Calculated properties

AgMgScI6 (space group R3)
functional: r2SCAN+rVV10
density: 4.97 g/cm³
energy above competing phases: 10 meV/atom
cohesive energy: 3.06 eV/atom

Pd2B (space group Pnnm)
functional: r2SCAN+rVV10
highest plasma frequency of any direction: 7.08 eV
difference between the highest and the lowest plasma frequency: 2.90 eV

RuOsB4 (space group Pmm2)
functional: DFT (r2SCAN)
density: 10.23 g/cm³
energy above competing phases: -8 meV/atom
cohesive energy: 6.81 eV/atom
states at Fermi level: 0.19 per eV per atom

KC8 (space group R3m)
functional: r2SCAN+rVV10
density: 1.99 g/cm³
energy above competing phases: 9 meV/atom
cohesive energy: 6.99 eV/atom
states at Fermi level: 0.21 per eV per atom

AlTeI (space group P21/c)
functional: hybrid DFT (HSE06)
calculated band gap: 3.1 eV

La3Yb (space group Pm-3m), U: 5, valence: 2
functional: r2SCAN+U, with Yb²⁺ and U = 5 eV
position of the highest filled 4f level by r2SCAN+U: -1.3 eV

LiTaMoO6 (space group P21/c), gap: G0W0, wavelength: 285, thickness: 500
functional: G0W0 from r2SCAN
calculated band gap by G0W0 to which the spectrum is moved: 3.65 eV
calculated band gap by G0W0: 3.65 eV

Mg2CoH6 (space group Fm-3m)
functional: DFT (PBE)
calculated band gap: 0.0 eV